{"compound": "trigonal TaNbN2", "space_group": "P31m", "method": "SevenNet-0 (machine-learned potential)", "mean atomic volume [Å³/atom]": 11.7}
{"compound": "tetragonal In4GaAl3As8", "space_group": "P-4m2", "method": "PET-OMat-S (machine-learned potential)", "mean atomic volume [Å³/atom]": 26.4}
{"compound": "Mg3HgO4", "space_group": "Imm2", "method": "PET-MAD-S 1.6+D3(BJ) (machine-learned potential)", "mean atomic volume [Å³/atom]": 12.4}
{"compound": "orthorhombic ZnBiI", "space_group": "Cmcm", "system": "-0.8% uniaxial strain along [001]", "method": "r2SCAN+D3(BJ)-ATM", "strain-induced change in total energy [meV atom⁻¹]": 0.285, "tension-positive uniaxial stress [GPa]": -0.323}